polar orthorhombic (Pca21) HfO2 with La on 6.25% of the cation sites and compensating vacancies on 1.56% of the O sites, (111) film at -1% biaxial strain, one quasi-random Hf30La2O63 cell; r2SCAN+rVV10 (remark: not checked against measurements); lattice constant a 5.238 Å; unit-cell parameter b 5.027 Å; unit-cell parameter c 5.082 Å
decomposition PF<sub>3</sub>* → PF<sub>2</sub>* + F* over Si-terminated IrSi(011), indexed with b < a < c; r2SCAN+rVV10//rev-vdW-DF2 (remark: the same calculation in rev-vdW-DF2 missed its lab check); activation energy (E<sub>a</sub>) relative to the adsorbed reactant state 0.43 eV; transition-state energy relative to the gas-phase reactant -1.26 eV
bare (110) face of tungsten, reaction HfCp(NMe2)3 → C11H22HfN3* + H* (by C-H scission; HfCp(NMe2)3 = (cyclopentadienyl)tris(dimethylamido)hafnium) at a full inhibitor layer of butyl(dimethylamino)dimethylsilane (bound by SiMe2(nBu)(NMe2) → SiC8H20N* + ½ H2; 2.0 per nm²), less one molecule per cell,, cell footprint 1.48 nm², gas pressure set to 10 Pa; transition-state theory on rev-vdW-DF2//r2SCAN+rVV10 (remark: not checked against measurements; assumes that the H is carried off; from a constrained structure, not a true saddle; the top may be a constrained point on the way into the layer; with estimated vibrations); lg(r<sub>net</sub> / s⁻¹) per site, competing pathways excluded, T = 150 °C 1.8; lg(r<sub>net</sub> / s⁻¹) per site, competing pathways excluded, T = 250 °C 0.2; lg(r<sub>net</sub> / s⁻¹) per site, competing pathways excluded, T = 350 °C -0.9
the gas-phase reaction Ta(NtBu)(NEtMe)3 → Ta(NtBu)(NEtMe)2 + NEtMe; a collision-limit estimate on ωB97M(2)//PBE0-D3(BJ) (remark: not checked against measurements); upper limit of log10 k∞ (k∞ in s⁻¹) at 200 °C -22.0; upper limit of log10 k∞ (k∞ in s⁻¹) at 300 °C -14.5; upper limit of log10 k∞ (k∞ in s⁻¹) at 400 °C -9.2
amorphous Al<sub>2</sub>O<sub>3</sub> with 7.2 OH per 100 Å² of surface, HfCl4 adsorbed on a full inhibitor layer of bis(dimethylamino)dimethylsilane (bound by SiMe2(NMe2)2 + H* → SiC4H12N* + C2H7N; 1.8 per nm²), less one molecule per cell,, supercell area of 1.11 nm²; optB88-vdW//r2SCAN+rVV10 (remark: not checked against measurements; includes a rearrangement of the surface; one patch of a glass that a learned potential made; the slab has a lower form); molecular adsorption energy (negative if bound) -2.50 eV
interstitial H in amorphous In-Ga-Zn oxide (In:Ga:Zn = 3:2:1), Fermi level at the conduction band minimum, against ½H2; HSE06 (remark: a learned potential made the glass; the activation energy is too high, to judge by measurements); standard deviation over samples of the lowest formation energy plus long-range migration barrier, charge +1 0.09 eV
adsorbate-free Ge(100) with p(2×2) dimer buckling, SiH4 adsorbed, supercell area of 1.28 nm²; transition-state theory on rev-vdW-DF2//r2SCAN+rVV10 (remark: this method missed its lab check on desorption); Arrhenius parameter E<sub>a</sub> of molecular desorption at 250 °C 0.19 eV; log10[k<sub>des</sub>,mol (s⁻¹)] at 150 °C 12.1; log10[k<sub>des</sub>,mol (s⁻¹)] at 250 °C 12.5; log10[k<sub>des</sub>,mol (s⁻¹)] at 350 °C 12.8; log10[k<sub>des</sub>,mol (s⁻¹)] at 450 °C 13.0
InGaZnO<sub>4</sub> (amorphous), O atom (bonded to 2 Ga and 1 Zn; 3.86 Å from the defect) at interstitial H (charge +1; as a hydroxyl; nearest metals Zn at 2.4 Å, Zn at 2.5 Å, Zn at 2.5 Å, In at 2.7 Å and Ga at 2.9 Å); LAK on r2SCAN geometries (remark: such values missed their lab check; a learned potential made the glass); ¹⁷O C_Q 4.54 MHz
Cu(111) + 13.7 F/nm² (adsorbed on the bare surface), removal of one surface atom as Cu(g), cell area 0.66 nm²; RPBE//r2SCAN+rVV10 (remark: not checked against measurements; a rebuilt layer, which a real surface needn't reach; an upper bound); ΔE<sub>rem</sub> (minimum over sites found, any ligands supplied by the surface) 2.98 eV
trigonal ditantalum nitride (space group P-31m, No. 162), dissolved Li, rich limits from the elemental reference phases or the onset of spontaneous vacancy formation, neglecting secondary compound phases; r2SCAN (remark: this method missed its lab check); equilibrium activation energy for diffusion by the Ta vacancy mechanism, relative to its most stable site (Ta-rich limit) 5.93 eV; equilibrium activation energy for diffusion by the Ta vacancy mechanism, relative to its most stable site (N-rich limit) 4.39 eV
tetragonal hafnium palladium hydride (Hf<sub>2</sub>PdH<sub>2</sub>) (space group I4/mmm, No. 139), r2SCAN-relaxed structure; PBEsol; ⟨v<sub>F</sub>⟩ 4.27 ×10⁵ m/s
antipolar orthorhombic Pbca ZrO<sub>2</sub> with a barium cation fraction of 3.12% and a compensating oxygen-vacancy concentration of 1.56% of O sites, coherent with the (001) plane of the polar phase at +3% biaxial strain, in its own most stable orientation, one SQS supercell (Zr<sub>31</sub>BaO<sub>63</sub>); LDA (remark: not checked against measurements); calculated electronic band gap (counting any defect levels) 3.61 eV
near-interfacial V_O defect containing 2 added F atoms, a-HfO<sub>2</sub> on a-In<sub>3</sub>GaZn<sub>2</sub>O<sub>8</sub>, at a depth of 0.0 Å in amorphous HfO<sub>2</sub> from interface 2; HISS (remark: one site in one model; not checked against measurements); total detachment energy of 2 F to free atoms at unchanged charge state 0 10.60 eV
ligand redistribution MoOCl<sub>4</sub>(g) + BH<sub>3</sub>(g) → MoH(O)Cl<sub>3</sub>(g) + BH<sub>2</sub>Cl(g); ωB97M-V on a saddle from the learned potential OrbMol-v2 (remark: not checked against measurements; DFT didn't confirm this saddle); electronic energy of the transition structure in step 2 of the 2-step singlet mechanism referenced to the isolated reactants -71.1 kJ mol⁻¹
free-standing (101) slab of polar orthorhombic (Pca21) ZrO<sub>2</sub> with 8 cation layers, polar axis [001], adsorbed species: NH<sub>2</sub>⁻ (positive face) and H⁺ (negative face), 1 each per 37 Å²; r2SCAN+rVV10 (remark: not checked against measurements; sensitive to the arrangement of H; the k-mesh can miss a band edge); E<sub>vac</sub> − E<sub>CBM</sub>(bulk) at the positive polar face 1.96 eV; electron affinity from the bulk CBM at the negative polar surface 1.79 eV
model 2 of the a-SiO<sub>2</sub>/a-InGaZnO<sub>4</sub> interface with a nearby O vacancy and added H, at a depth of 1.3 Å in amorphous InGaZnO<sub>4</sub> from interface 2; HSE06 (remark: one site in one model; a lower structure may be missing; the passivant doesn't stay bonded at the defect; its depth differs with its charge; not checked against measurements); E<sub>bind</sub> of H (isolated-atom reference, positive = stable against loss of the atom), E<sub>F</sub> at the amorphous InGaZnO<sub>4</sub> VBM 6.05 eV; E<sub>bind</sub> of H (isolated-atom reference, positive = stable against loss of the atom), E<sub>F</sub> at mid-gap of amorphous InGaZnO<sub>4</sub> 4.74 eV; energy required to remove the H atom to a free atom, with the Fermi level at the CBM of amorphous InGaZnO<sub>4</sub> 3.43 eV
hydrolysis of the In–O bond in the In<sub>2</sub>O<sub>3</sub> cluster model In(OH)F(H<sub>2</sub>O)-OIn(OH)<sub>2</sub>(H<sub>2</sub>O) by H2O in aqueous solution, microsolvated by 3 additional waters, hydrolysis in pure water; PBE0-D3(BJ)/SMD//B3LYP-D4 (remark: this method missed its lab check; includes the metal's uptake of water; the metal may hold too few waters; forms with a further bridge, which can be much lower, were left out); ΔG<sub>RC</sub> relative to isolated reactants (T = 25 °C) -42.4 kJ mol⁻¹; Gibbs free energy of activation for In–O bond cleavage at 25 °C relative to the separated reactants -0.8 kJ mol⁻¹; product-complex free energy at 25 °C, referenced to the free reactants -15.4 kJ mol⁻¹
amorphous InGaZnO_x (In/Ga/Zn molar ratio 1/1/2), In atom (with a share of the trapped electrons; neighbours O at 2.20, 2.24, 2.27 and 2.33 Å; nearest metal Zn at 2.77 Å; 1.72 Å from the defect) at an O vacancy (charge 0; the missing O was bonded to 2 In and 2 Zn; nearest metals Zn at 1.7 Å, In at 1.7 Å, In at 2.3 Å, Zn at 3.0 Å and Ga at 3.5 Å); r2SCAN (remark: such values missed their lab check, which had only other elements; a learned potential made the glass; the structure isn't a minimum in HSE06; the sign means little, as η is near 1); ¹¹⁵In quadrupole coupling C_Q (eQV_zz/h) 198 MHz; electric-field-gradient (EFG) asymmetry η 0.84
P at the coincidence interface of Rh(111) with Ta-terminated WC-type TaN(0001), substituting on the most open Rh site, one solute atom per 1.00 nm², matched at 16:13 surface cells, rotated by 13.9°, TaN strained by 1.5% and 1.5%; r2SCAN (remark: not checked against measurements; an idealized interface, with no sites tried inside the TaN); segregation energy from substitutional solution in bulk rhodium (negative when the solute is bound) -0.38 eV
RhCl(PF<sub>3</sub>)* → RhCl* + PF<sub>3</sub>* on Rh(111) precovered with 6.0 N atoms/nm², A = 1.01 nm²; rev-vdW-DF2 (remark: this method missed its lab check on clean surfaces' barriers; the layer rearranges into a lower form than its reference; the layer has a lower arrangement that the search missed); reverse activation barrier from the separately adsorbed products 1.25 eV
Si0.5Ge0.5(100)-(2×1), with one H on each dimer atom, C atom (in C4H10Al; bonded to 3 H and C; one of 2 alike) of reacted AlEt3 (split into C4H10Al (on Ge) and C2H5 (on Si)), coverage 0.82 per nm²; r2SCAN ΔSCF on r2SCAN+rVV10 geometries (remark: its lab check passed, but had no case like this; one random arrangement of the alloy; other products may be lower); C 1s core ionization energy (relative to the vacuum level of the surface with no adsorbate, calibrated using one experimental peak) 289.49 eV
wurtzite-type AlN with calcium substituted on 16.7% and tantalum on 8.33% of the cation sites, unstressed, disorder represented by a single Al<sub>36</sub>Ca<sub>8</sub>Ta<sub>4</sub>N<sub>48</sub> quasirandom cell; r2SCAN+rVV10 (remark: not checked against measurements); lattice constant a 3.244 Å; unit-cell parameter c 5.114 Å
OH/H-terminated Si(100)-(2×1) (one of each per dimer, all OH on the same side of the dimer row), Cl atom (bonded to Zr; one of 4 alike) of intact adsorbed ZrCl4, adsorption density 0.85 nm⁻²; r2SCAN ΔSCF on r2SCAN+rVV10 geometries (remark: not checked against measurements); ΔBE(Cl 2p3/2) vs. Cl bonded to Zr in ZrCl<sub>4</sub>(g) -3.27 eV; initial-state contribution to the chlorine 2p3/2 chemical shift from chlorine bonded to zirconium in ZrCl<sub>4</sub> vapour -1.62 eV; final-state relaxation contribution to the Cl 2p3/2 chemical shift from chlorine bonded to zirconium in the free ZrCl<sub>4</sub> molecule -1.65 eV
monoclinic hafnium oxide, interstitial fluorine atom (F<sub>i</sub>), total magnetization (μB): 1 for q = 0, 0 for q = -1, metastable minimum for q = 0; r2SCAN (remark: such values missed their lab check); effective mode energy in charge state 0, one-dimensional 0/-1 configuration coordinate 28 meV; reorganization energy in charge state -1, from the optimized geometry of charge state 0 1.50 eV; electron–phonon coupling strength (Huang–Rhys factor) in charge state -1, from the geometry of charge state 0 41; effective mode energy in charge state -1, one-dimensional 0/-1 configuration coordinate 32 meV; emission linewidth at 0 K for electron capture by the 0 charge state 0.60 eV